First-principles data

Ge(111), with one H on each top Ge atom, etch step (*Ge)GeCl3 + HF(g) + H2O(g) → *GeH + GeCl3F(g) + H2O(g) (HF breaking the last Ge-Ge back bond, with H2O as the proton's relay), 1.25 nm² cell
functional: r²SCAN+rVV10
Ge-F distance at the transition state (a bond that the reaction forms): 1.80 Å
O-H distance at the transition state (a bond that the reaction forms): 0.98 Å
Ge-H distance at the transition state (a bond that the reaction forms): 1.85 Å
fluorine–hydrogen separation in the transition state for the bond that breaks: 2.02 angstrom
oxygen–hydrogen separation in the transition state for the bond that breaks: 1.29 angstrom
TS bond distance of the Ge–Ge bond cleaved in the reaction: 3.06 angstrom